Simulation summary

compound	space group	case	method	remark	conduction band minimum below the vacuum level [eV]
Ba2SnBi2	#36	(100) face, 9.4 Å film	HISS	-	2.41
TlMnSbI6	#149	(11-20) face, 7.5 Å film	r²SCAN	-	3.94
baryte-type cesium permanganate	-	(001) face, 7.9 Å film	DFT-LDA	-	4.97
Sr4SbBr5	#12	(100) face, 9.2 Å film	sX-LDA	-	2.15
CsNaCd2Sb2	#164	(11-20) face, 12.1 Å film	DFT-LDA	-	3.42
Ba2ThCu2S5	#12	(010) face, 4.1 Å film	r²SCAN	-	2.06
TlCdBr3	Pnma	(001) surface, 15.2 Å film	SG4	-	3.30
RbAu2PSe4	#23	(010) face, 4.0 Å film	r²SCAN	-	3.15
Ca2ZnNAs	#11	(010) face, 3.8 Å film	r²SCAN	-	2.07
Ga6SbAs5	#157	(10-10) face, 6.1 Å film	HSE06@PBE	-	4.24
In4Se3S	-	Ga substituting for In (site 1 of 4) in a sheet, 25% Ga	PBEsol+D3(BJ)	-	4.49
Li2O	P42/mnm	(110) surface, 9.1 Å film	HSE	-	0.85
YInI6	-	neutral Y_In in a sheet, 32-atom cell	r2SCAN+D3(BJ)	-	4.55
aluminium niobate (AlNbO4)	#15	(110) face, 8.6 Å film	LAK	-	3.78
RhNbO4	#13	(001) face, 5.1 Å film	HSE	-	4.74
MgB2C2	#58	(001) face, 9.7 Å film	PBEsol+D3(BJ)	-	3.73
Pb2TaRuO6	#148	(11-20) face, 5.6 Å film	r2SCAN+rVV10	-	3.67
Hf2Pt3S7Se3	Cm	sheet, 1 layer	rVV10	doubtful	4.94
Na2ZnSiSe4	I-4	(100) surface, 6.7 Å film	GGA-PBEsol	-	3.44
Rb2ZrCl2I4	C2/m	(001) surface, 19.2 Å film	MS0	-	3.41
cobaltite (cobalt arsenic sulfide)	-	(010) face, 5.5 Å film	mTASK	-	4.31
BaPbF6	R-3	(11-20) surface, 7.4 Å film	mBEEF	-	5.94
Si2Te2I	#2	sheet, 2 layers	DFT-LDA	-	3.77
BiSF	Pnma	sheet, 1 layer	r2SCAN+D3(BJ)	-	3.80